Simulation summary

La₂GaSe (space group R3̄m) by r²SCAN (remark: doubtful) → ⟨vF⟩ 4.339 10⁵ m/s
Al2PAs (space group R-3m) by HSE06 → bulk modulus B0 101 GPa
Ba₂AlBiO₆ (space group Fm3̄m) by r²SCAN → atomic volume 13.4 A^3/atom
Be₂GeTiP₄ (space group I4̄) by MACE-MPA-0 (machine-learned potential) → polycrystalline shear modulus in the Voigt-Reuss-Hill approximation 17.69 GPa, VRH Young's modulus 49.03 GPa, c11 81.05 GPa, c12 63.63 GPa, c13 66.65 GPa, c33 90.26 GPa
Li4CaBi2 (space group R-3m) by GGA-PBEsol (remark: doubtful) → static k value 21.6
ordered Mg₀.₂Hg₀.₈S₀.₆Te₀.₄ (space group R3m) by r²SCAN → formation enthalpy -0.35 eV atom⁻¹
Sc2Ga2InN5 (space group Immm) by PBE0 → Debye temperature (elastic) 682.6 K
CaO (space group P4₂/mnm) by HSE06 → calculated E_gap 4.47 eV; vs experiment: CaO (Fm-3m): band gap 6.9 eV (direct, from optical data)